Q: What does PBE+D3(BJ) give for monoclinic molybdenum sulfoselenide (MoSeS) (Pm) (1 + 1 superlattice)?
A: The average distance from S to its 3 nearest neighbors is 2.402 Å and the average distance from Se to its 3 nearest neighbors is 2.525 Å.